First-principles data

double perovskite lanthanum zinc titanate, temperature: 300, grain: 20 | Boltzmann equation in r²SCAN | lattice thermal conductivity (κxx + κyy + κzz)/3 at room temperature (r2SCAN, BTE): 3.25 W m-1 K-1 | minimum over directions of the lattice thermal conductivity κl at room temperature from r2SCAN Boltzmann transport: 2.66 W m-1 K-1 | κL,max/κL,min at room temperature (r2SCAN, BTE): 1.40 | r2SCAN Boltzmann-equation mean phonon linewidth relative to frequency at room temperature: 3.9 % | r2SCAN BTE coherent share of κ_lat at room temperature: 16 % | r2SCAN lattice thermal conductivity at room temperature for a grain size of 20 nm: 1.7 W m-1 K-1